First-principles data

When H₄CoNBr₃ in P6₃ is calculated with r2SCAN, the density is 3.513 g/cm3, the mean nearest-neighbor separation is 1.667 Å, the unit-cell edge length a is 7.417 Å, the cell parameter along the c axis is 6.283 Å and the average distance from the Co site to its 6 nearest neighbors is 2.596 Å.
When VWNb₂S₈ in Cmmm is calculated with r2SCAN, the density is 4.795 g/cm3, the mean nearest-neighbor separation is 2.388 Å, the unit-cell edge length a is 8.338 Å, the lattice parameter b is 8.357 Å, the cell parameter along the c axis is 6.730 Å and the average distance from the S site to its 3 nearest neighbors is 2.420 Å.
We ran r2SCAN on Ag₂B in P6₃/mmc and found that its density is 8.800 g/cm3, its mean nearest-neighbor separation is 2.292 Å, its unit-cell edge length a is 3.061 Å, its cell parameter along the c axis is 10.53 Å and its average distance from the Ag site to its 3 nearest neighbors is 2.292 Å.
We ran PBEsol on Ni₃PtFe₂Co₂ in I4mm and found that its density is 11.04 g/cm3, its mean nearest-neighbor separation is 2.478 Å, its unit-cell edge length a is 3.541 Å, its cell parameter along the c axis is 14.41 Å and its average distance from the Co site to its 12 nearest neighbors is 2.508 Å.
When Ga₂ZnAu in Cmcm is calculated with r2SCAN, the density is 9.597 g/cm3, the mean nearest-neighbor separation is 2.537 Å, the unit-cell edge length a is 3.925 Å, the lattice parameter b is 8.928 Å, the cell parameter along the c axis is 7.936 Å and the average distance from the Au site to its 9 nearest neighbors is 2.671 Å.
We ran r2SCAN on InRuHfSc in P4mm and found that its density is 9.464 g/cm3, its mean nearest-neighbor separation is 2.857 Å, its unit-cell edge length a is 3.230 Å, its cell parameter along the c axis is 7.387 Å and its average distance from the Hf site to its 13 nearest neighbors is 3.043 Å.
When MgSb₂ in Cmce is calculated with r2SCAN, the density is 5.191 g/cm3, the mean nearest-neighbor separation is 2.876 Å, the unit-cell edge length a is 8.793 Å, the lattice parameter b is 9.204 Å, the cell parameter along the c axis is 12.70 Å and the average distance from the Sb site to its 2 nearest neighbors is 2.835 Å.
We ran HSE06 on SnTiBa₂O₆ in P4/mmm (ordered P4/mmm structure with 33% unlike-atom pairs) and found that its density is 6.698 g/cm3 and its mean nearest-neighbor separation is 2.162 Å.
We ran r2SCAN on GaTa₄GeC₂ in P6̄m2 and found that its density is 13.01 g/cm3, its mean nearest-neighbor separation is 2.329 Å, its unit-cell edge length a is 3.192 Å, its cell parameter along the c axis is 12.88 Å and its average distance from the Ta site to its 3 nearest neighbors is 2.191 Å.
We ran PBEsol on Ni9SbSn2 in P4/mmm and found that its density is 9.879 g/cm3, its mean nearest-neighbor separation is 2.593 Å, its unit-cell edge length a is 3.678 Å, its cell parameter along the c axis is 11.03 Å and its average distance from the Sb site to its 12 nearest neighbors is 2.594 Å.
We ran r2SCAN+D3(BJ) on HfW₂S₂Se₂Te₂ in P3m1 and found that its density is 8.494 g/cm3, its mean nearest-neighbor separation is 2.623 Å, its unit-cell edge length a is 3.309 Å, its cell parameter along the c axis is 21.09 Å and its average distance from the Hf site to its 6 nearest neighbors is 2.899 Å.
We ran r2SCAN on Zn₂Fe₂LaC in P4/mmm and found that its density is 7.159 g/cm3, its mean nearest-neighbor separation is 2.316 Å, its unit-cell edge length a is 3.983 Å, its cell parameter along the c axis is 5.751 Å and its average distance from the Fe site to its 2 nearest neighbors is 1.992 Å.
When Ba3Al2GeSi in C2/c is calculated with r2SCAN, the density is 4.227 g/cm3, the mean nearest-neighbor separation is 2.973 Å, the unit-cell edge length a is 6.725 Å, the lattice parameter b is 19.99 Å, the cell parameter along the c axis is 6.725 Å and the cell angle beta (conventional cell) is 99.98 deg.
We ran PBEsol on HgPb₃Te₄ in C2/c (ordered P1 structure with 42% unlike-atom pairs) and found that its density is 8.560 g/cm3, its mean nearest-neighbor separation is 3.010 Å, its unit-cell edge length a is 15.24 Å, its lattice parameter b is 9.188 Å, its cell parameter along the c axis is 7.732 Å and its cell angle beta (conventional cell) is 107.3 deg.
When Al₅CoRu₅Mo in I4̄m2 is calculated with r2SCAN, the density is 8.309 g/cm3, the mean nearest-neighbor separation is 2.566 Å, the unit-cell edge length a is 4.213 Å, the cell parameter along the c axis is 17.91 Å and the average distance from the Mo site to its 8 nearest neighbors is 2.602 Å.
When ZnHg₂Mg₂Se₅ in Imm2 is calculated with PBEsol, the density is 5.714 g/cm3, the mean nearest-neighbor separation is 2.554 Å, the unit-cell edge length a is 4.218 Å, the lattice parameter b is 4.227 Å, the cell parameter along the c axis is 29.66 Å and the average distance from the Hg site to its 4 nearest neighbors is 2.650 Å.
We ran r2SCAN+D3(BJ) on SnNb₂SSe₅ in P3m1 and found that its density is 5.901 g/cm3, its mean nearest-neighbor separation is 2.605 Å, its unit-cell edge length a is 3.591 Å, its cell parameter along the c axis is 18.43 Å and its average distance from the Nb site to its 6 nearest neighbors is 2.593 Å.
We ran PBEsol on GaAu₃Ca in I4mm and found that its density is 11.54 g/cm3, its mean nearest-neighbor separation is 2.622 Å, its unit-cell edge length a is 4.175 Å, its cell parameter along the c axis is 11.56 Å and its average distance from the Ca site to its 16 nearest neighbors is 3.382 Å.
We ran HSE06 on AlGaBSb₃ in Cc (ordered P1 structure with 71% unlike-atom pairs) and found that its density is 5.268 g/cm3, its mean nearest-neighbor separation is 2.409 Å, its unit-cell edge length a is 7.142 Å, its lattice parameter b is 12.46 Å, its cell parameter along the c axis is 7.081 Å and its cell angle beta (conventional cell) is 108.9 deg.
We ran r2SCAN on Sn₃P₄ in P4̄3m and found that its density is 4.510 g/cm3, its mean nearest-neighbor separation is 2.544 Å, its unit-cell edge length a is 5.612 Å and its average distance from the Sn site to its 4 nearest neighbors is 2.544 Å.
We ran r2SCAN on GaCoFeV in P4/nmm (remark: doubtful: the cells may be in different spin or electronic states, so their differences needn't come from the stated change) and found that its density is 8.173 g/cm3 and its mean nearest-neighbor separation is 2.472 Å.
We ran r2SCAN on Cu₃PtMg₄ in P4/mmm and found that its density is 6.565 g/cm3, its mean nearest-neighbor separation is 2.706 Å, its unit-cell edge length a is 4.433 Å, its cell parameter along the c axis is 6.215 Å and its average distance from the Pt site to its 8 nearest neighbors is 2.705 Å.
We ran r2SCAN on SnSc₃P₂ in P6₃/mmc and found that its density is 4.196 g/cm3, its mean nearest-neighbor separation is 2.674 Å, its unit-cell edge length a is 3.718 Å, its cell parameter along the c axis is 20.86 Å and its average distance from the P site to its 6 nearest neighbors is 2.612 Å.
We ran r2SCAN on LaAgPb2Al in I-4m2 and found that its density is 8.612 g/cm3, its mean nearest-neighbor separation is 3.001 Å, its unit-cell edge length a is 4.393 Å, its cell parameter along the c axis is 13.75 Å and its average distance from the Pb site to its 5 nearest neighbors is 2.934 Å.
When Ni₂Pd₂Ag₄Fe₁₁Mn in I4mm is calculated with PBEsol, the density is 9.293 g/cm3, the mean nearest-neighbor separation is 2.520 Å, the unit-cell edge length a is 3.759 Å, the cell parameter along the c axis is 36.19 Å and the average distance from the Ag site to its 12 nearest neighbors is 2.730 Å.
When MnVPt6Ni in Fmm2 is calculated with PBEsol, the density is 17.62 g/cm3, the mean nearest-neighbor separation is 2.582 Å, the unit-cell edge length a is 3.846 Å, the lattice parameter b is 11.32 Å, the cell parameter along the c axis is 11.56 Å and the average distance from the V site to its 12 nearest neighbors is 2.649 Å.
When In₂Lu in P6/mmm is calculated with PBEsol, the density is 9.553 g/cm3, the mean nearest-neighbor separation is 3.009 Å, the unit-cell edge length a is 4.966 Å, the cell parameter along the c axis is 3.292 Å and the average distance from the Lu site to its 14 nearest neighbors is 3.304 Å.
When InCoZrMg in P4₂/mmc is calculated with PBEsol, the density is 6.941 g/cm3 and the mean nearest-neighbor separation is 2.835 Å.
When CrNb₃RuN₅ in Imm2 is calculated with r2SCAN, the density is 8.097 g/cm3, the mean nearest-neighbor separation is 2.125 Å, the unit-cell edge length a is 3.082 Å, the lattice parameter b is 4.265 Å, the cell parameter along the c axis is 15.66 Å and the average distance from the Ru site to its 6 nearest neighbors is 2.194 Å.
We ran r2SCAN on AlAg in Pm3̄m and found that its density is 6.833 g/cm3, its mean nearest-neighbor separation is 2.771 Å, its unit-cell edge length a is 3.200 Å and its average distance from the Al site to its 8 nearest neighbors is 2.771 Å.
We ran r2SCAN on TiVMoGa4 in I-4m2 and found that its density is 7.416 g/cm3, its mean nearest-neighbor separation is 2.591 Å, its unit-cell edge length a is 6.379 Å, its cell parameter along the c axis is 5.212 Å and its average distance from the Ti site to its 4 nearest neighbors is 2.704 Å.
We ran PBEsol on IrMo₃ in P3m1 and found that its density is 13.19 g/cm3, its mean nearest-neighbor separation is 2.731 Å, its unit-cell edge length a is 2.746 Å, its cell parameter along the c axis is 27.77 Å and its average distance from the Mo site to its 12 nearest neighbors is 2.789 Å.